Calculated properties

Compound & Space group & System & Method & Remark & on-site force constant of F along the softest direction [eV/Å²] & Intermediate principal value of the onsite force-constant tensor Φii of the fluorine atom [eV/Å²] & on-site force constant of F along the stiffest direction [eV/Å²] \\
\hline
α-Al2O3 & - & O-site F (F_O), charge +1 & HSE06 & - & 6.8 & 9.3 & 12.0 \\
cubic diamond (C) & - & substitutional F (F_C), charge -1, 2 unpaired electrons & r2SCAN & - & 9.4 & 9.4 & 45.9 \\
zinc-blende BP & #216 & P-site F (F_P), neutral, F relaxed off the site & HSE06 & from a small supercell, whose images affect the defect strongly & 2.9 & 2.9 & 20.6 \\